With r2SCAN with spin–orbit coupling, we obtain for CoNiIr2 in I-4m2, tetragonal an orbital moments (spins along [1 0 −0.85], Co) of 0.076 μB.
With r2SCAN with spin–orbit coupling, we obtain for Ba2Fe2Si2C in C2/m an orbital moments (spins along [0.36 0 1], Fe) of 0.025 μB, an orbital moments (spins along [0.36 0 1], Si) of -0.002 μB, an orbital moments (spins along [1 0 0.07], Fe) of 0.051 μB and an orbital moments (spins along [1 0 0.07], Si) of -0.002 μB.
Calculations on Sc2Co3Pt in P63/mmc with r2SCAN with spin–orbit coupling yield an orbital moments (spins along c, Sc) of -0.025 μB and an orbital moments (spins along a, Sc) of -0.016 μB.
Calculations on LiTlMnBr6 in P312, trigonal with r2SCAN with spin–orbit coupling yield an orbital moments (spins along [0.56 0 1], Mn) of 0.015 μB and an orbital moments (spins along [120], Mn) of 0.015 μB.
Calculations on BaNi2Ir in R-3m, rhombohedral with r2SCAN with spin–orbit coupling yield an orbital moments (spins along c, Ni) of 0.011 μB, an orbital moments (spins along c, Ir) of 0.035 μB and an orbital moments (spins along a, Ir) of 0.165 μB.
With r2SCAN with spin–orbit coupling, we obtain for LaFeNi3Cu in P-6m2, hexagonal an orbital moments (spins along c, La) of -0.010 μB, an orbital moments (spins along c, Fe) of 0.039 μB, an orbital moments (spins along a, La) of -0.006 μB and an orbital moments (spins along a, Fe) of 0.055 μB.
Calculations on NbFeGa in Imma, orthorhombic with r2SCAN with spin–orbit coupling yield an orbital moments (spins along a, Nb) of 0.009 μB, an orbital moments (spins along a, Ga) of -0.002 μB, an orbital moments (spins along b, Nb) of 0.005 μB and an orbital moments (spins along b, Ga) of -0.001 μB.
Calculations on Zr6FeIn2 in P-62m, hexagonal with r2SCAN with spin–orbit coupling yield an orbital moments (spins along c, Fe) of 0.034 μB and an orbital moments (spins along [120], Fe) of 0.034 μB.
Calculations on Tl3PbMn2Cl9 in P-3m1, trigonal with r2SCAN with spin–orbit coupling yield an orbital moments (spins along c, Mn) of 0.006 μB and an orbital moments (spins along a, Mn) of 0.006 μB.
Calculations on Y2Co3Si in R-3m with r2SCAN with spin–orbit coupling yield an orbital moments (spins along c, Y) of -0.008 μB, an orbital moments (spins along c, Si) of -0.003 μB, an orbital moments (spins along a, Y) of -0.013 μB and an orbital moments (spins along a, Si) of -0.002 μB.
With r2SCAN with spin–orbit coupling, we obtain for HfV4Mn5 in P4/mmm, tetragonal an orbital moments (spins along c, Hf) of -0.108 μB and an orbital moments (spins along a, Hf) of -0.052 μB.
With r2SCAN with spin–orbit coupling, we obtain for CoIrGa2 in P4/mmm, tetragonal an orbital moments (spins along c, Co) of 0.043 μB and an orbital moments (spins along a, Co) of 0.039 μB.
With r2SCAN with spin–orbit coupling, we obtain for CrPd2 in Immm, orthorhombic an orbital moments (spins along [1 −0.70 0], Cr) of 0.029 μB, an orbital moments (spins along [1 −0.70 0], Pd) of 0.030 μB, an orbital moments (spins along [1 0.78 0], Cr) of 0.015 μB and an orbital moments (spins along [1 0.78 0], Pd) of -0.001 μB.
Calculations on ScMn2B6 in Immm, orthorhombic with r2SCAN with spin–orbit coupling yield an orbital moments (spins along c, Mn) of -0.004 μB and an orbital moments (spins along a, Mn) of 0.004 μB.
Calculations on Ti2MnRh9 in P4/mmm, tetragonal with r2SCAN with spin–orbit coupling yield an orbital moments (spins along c, Mn) of 0.016 μB and an orbital moments (spins along b, Mn) of 0.014 μB.
Calculations on Fe6Pd12Cu in R-3, rhombohedral with r2SCAN with spin–orbit coupling yield an orbital moments (spins along c, Fe) of 0.052 μB and an orbital moments (spins along a, Fe) of 0.061 μB.